Simulation summary

Crystal  Symmetry  System  Method  Result
Co2CuPtNi2Si6  Pm  -  DFT (r2SCAN)  cell volume per atom 13.2 Å3/atom
Al7Sb5As2  R3m  at 4.5 GPa  rMGGAC  calculated band gap 1.33 eV